Computed values

Crystal, Method, Result
"hexagonal NbSe2 (0001)/orthorhombic LiC (011) stack, coincidence cell 3", r2SCAN+rVV10, shortest interfacial contact distance 2.84 Å; interface dipole potential step ΔV 0.668 eV
Pm-3m HoRh(110) on I41/amd Mg2NF(101), r2SCAN+rVV10, shortest interfacial contact distance 2.26 Å; interface dipole potential step ΔV 1.22 eV
monoclinic MoO2 (10-1)/monoclinic ZrSe3 (001) stack, r2SCAN+rVV10, shortest interfacial contact distance 3.16 Å; interface dipole potential step ΔV 0.594 eV
cubic Ca (110)/orthorhombic LaFeO3 (100) stack, r2SCAN+rVV10, shortest interfacial contact distance 2.20 Å; interface dipole potential step ΔV -0.842 eV
"CsCl-type SmRh (100)/orthorhombic InS (010) stack, coincidence cell 2", r2SCAN+rVV10, shortest interfacial contact distance 2.27 Å; interface dipole potential step ΔV -1.67 eV
"P63/mmc NbSe2(0001) on Fm-3m HfO2(111), fit 2", r2SCAN+rVV10, shortest interfacial contact distance 3.06 Å; interface dipole potential step ΔV -0.00620 eV
"rhombohedral NaErS2 (10-14)/cubic Si (100) stack, coincidence cell 4", r2SCAN+rVV10, shortest interfacial contact distance 2.30 Å; interface dipole potential step ΔV -1.58 eV
D022 NbGa3 (001)/cubic ZnS (100) stack, r2SCAN+rVV10, shortest interfacial contact distance 2.62 Å; interface dipole potential step ΔV 0.196 eV
rhombohedral NiS (02-21)/cubic Ca3SnO (110) stack, r2SCAN+rVV10, shortest interfacial contact distance 2.70 Å; interface dipole potential step ΔV 3.02 eV
tetragonal InGaAs2 (100) [zincblende (110)]/cubic C (110) stack, r2SCAN+rVV10, shortest interfacial contact distance 1.99 Å
P42/mnm RuO2(110) on I-42m Ag2BaGeS4(001), r2SCAN+rVV10, shortest interfacial contact distance 1.80 Å; interface dipole potential step ΔV 0.484 eV
CsCl-type NdZn (110)/tetragonal AgInS2 (101) stack, r2SCAN+rVV10, shortest interfacial contact distance 2.33 Å; interface dipole potential step ΔV -1.58 eV
L21 Co2FeAl (110)/monoclinic NbAs2 (001) stack, r2SCAN+rVV10, shortest interfacial contact distance 2.35 Å; ΔΦ (Co2FeAl relative to NbAs2) 0.868 eV
"fcc Au (110)/rhombohedral KLuS2 (10-14) stack, coincidence cell 2", r2SCAN+rVV10, shortest interfacial contact distance 2.45 Å; interface dipole potential step ΔV 1.75 eV
hexagonal Co (0001)/rhombohedral SnSb2Te4 (0001) stack, r2SCAN+rVV10, shortest interfacial contact distance 2.62 Å; interface dipole potential step ΔV 0.718 eV
hexagonal Sr (0001)/monoclinic LaVO4 (001) stack, r2SCAN+rVV10, shortest interfacial contact distance 2.38 Å; interface dipole potential step ΔV -1.24 eV
Fm-3m YP(100) on Fm-3m RbF(100), r2SCAN+rVV10, shortest interfacial contact distance 2.53 Å; interface dipole potential step ΔV 3.80 eV
rhombohedral As (0001)/chalcopyrite MgGeP2 (110) stack, r2SCAN+rVV10, shortest interfacial contact distance 2.37 Å; interface dipole potential step ΔV 0.124 eV
"tetragonal CuAl2 (110)/tetragonal AgInS2 (110) stack, coincidence cell 2", r2SCAN+rVV10, shortest interfacial contact distance 2.25 Å; interface dipole potential step ΔV -0.291 eV
hexagonal MoC (10-10)/trigonal SrZn2As2 (10-11) stack, r2SCAN+rVV10, shortest interfacial contact distance 2.03 Å; interface dipole potential step ΔV 1.85 eV
"tetragonal MnAl (101)/α-Ti3AlC2 (0001) stack, coincidence cell 2", r2SCAN+rVV10, shortest interfacial contact distance 2.61 Å
bcc K (110)/cubic BAs (110) stack, r2SCAN+rVV10, shortest interfacial contact distance 3.05 Å; interface dipole potential step ΔV -2.18 eV
"cubic SrHg (100)/cubic LaAlO3 (100) stack, coincidence cell 3", r2SCAN+rVV10, shortest interfacial contact distance 2.63 Å; interface dipole potential step ΔV 0.251 eV
P-3m1 Ta2C(0001) on I4/mmm BaO2(001), r2SCAN+rVV10, shortest interfacial contact distance 2.10 Å; interface dipole potential step ΔV 0.346 eV